| Compound | Space group | Case | Functional | Remark | Result |
|---|---|---|---|---|---|
| triclinic Ca5Ge3O11 | P-1, triclinic | Ca self-interstitial | HSE06 | further charges may be stable | transition level above valence band (+2/0) 3.76 eV; transition level below conduction band (+2/0) 1.43 eV |
| ZnInGaO4 | R3m | Ir on Zn's site | r²SCAN with HSE06 band edges | further charges may be stable | unpaired electrons (charge +3) 0.00; unpaired electrons (charge +2) 1; unpaired electrons (charge +1) 2 |